{"compound": "Rh3SnB", "space_group": "I4/mcm", "method": "r²SCAN", "shear modulus [GPa]": 65, "modulus of elasticity in tension [GPa]": 177}
{"compound": "MgZn2Te3", "space_group": "Cc", "method": "r2SCAN+rVV10", "shear modulus [GPa]": 20, "modulus of elasticity in tension [GPa]": 52}
{"compound": "TiW2Re", "space_group": "Immm", "method": "PBEsol", "shear modulus [GPa]": 134, "modulus of elasticity in tension [GPa]": 346}
{"compound": "La3CoGe3", "space_group": "Imm2", "method": "r²SCAN", "shear modulus [GPa]": 32, "modulus of elasticity in tension [GPa]": 82}
{"compound": "Ni2O3", "space_group": "R-3c", "method": "r²SCAN", "shear modulus [GPa]": 86, "modulus of elasticity in tension [GPa]": 229}
{"compound": "GeMoO4", "space_group": "I41md", "method": "r2SCAN+U", "shear modulus [GPa]": 111, "modulus of elasticity in tension [GPa]": 289}
{"compound": "Ag12Zn12PdIn11Se36", "space_group": "Cm", "method": "r2SCAN+rVV10", "shear modulus [GPa]": 16, "modulus of elasticity in tension [GPa]": 45}
{"compound": "Mg3SeS2", "space_group": "Cc", "method": "r²SCAN", "shear modulus [GPa]": 20, "modulus of elasticity in tension [GPa]": 54}
{"compound": "Sb2AsSe2", "space_group": "C2/m", "method": "r2SCAN+rVV10", "shear modulus [GPa]": 8, "modulus of elasticity in tension [GPa]": 19}
{"compound": "Al2Hf5N3", "space_group": "R-3m", "method": "r²SCAN", "shear modulus [GPa]": 131, "modulus of elasticity in tension [GPa]": 317}
{"compound": "arsenopyrite-type RuSbTe", "space_group": "P21/c", "method": "r²SCAN", "shear modulus [GPa]": 81, "modulus of elasticity in tension [GPa]": 197}
{"compound": "Ca2PO3N", "space_group": "Pnma", "method": "r2SCAN+rVV10", "shear modulus [GPa]": 49, "modulus of elasticity in tension [GPa]": 128}